Calculated properties

* Nd2InNO3 (I4mm): mTASK magnetic moment per atom 0.86 μB/atom
* Mn4FeNi3 (Pmmm), under uniaxial strain of +2% in the [010] direction: DFT-PBEsol magnetic moment per atom 2.07 μB/atom
* HfTiVSe6 (Cm), under uniaxial strain of +1.5% in the [010] direction: HSE06+D3(BJ) magnetic moment per atom 0.17 μB/atom
* CoRu7 (Fm-3m), using the CoNi7 cell parameters: optB86b-vdW magnetic moment per atom 0.00 μB/atom
* Rb2CuCrCl6 (P-3m1), 120° magnetic spiral: DFT-r2SCAN magnetic moment per atom 0.00 μB/atom
* Mn2PtNi9 (P4/mmm): DFT-PBEsol magnetic moment per atom 0.92 μB/atom
* nickelous oxalate (NiC2O4) (P2_1/c): DFT-PBEsol magnetic moment per atom 0.00 μB/atom
* rhombohedral perovskite lanthanum orthochromite: DFT-HSE06 magnetic moment per atom 0.00 μB/atom
* MnIr3O8 (R-3m), under uniaxial strain of +1% in the [11-20] direction: MS-B86bl magnetic moment per atom 0.19 μB/atom
* CrZn3 (I4/mmm): HISS magnetic moment per atom 1.02 μB/atom
* K2MnI6 (Fm-3m): DFT-r2SCAN magnetic moment per atom 0.35 μB/atom
* Ni8Al (I4/mmm): DFT-r2SCAN magnetic moment per atom 0.44 μB/atom
* Fe4Ni8In3Ga (Pm-3m): DFT-PBEsol magnetic moment per atom 0.86 μB/atom
* FeNi2Au (R-3m): PBEsol+SOC magnetic moment per atom 0.99 μB/atom
* BaLaFeTaO6 (I-4): DFT-PBEsol magnetic moment per atom 0.40 μB/atom
* Fe3Au5CoNi (Pm): DFT-PBEsol magnetic moment per atom 1.11 μB/atom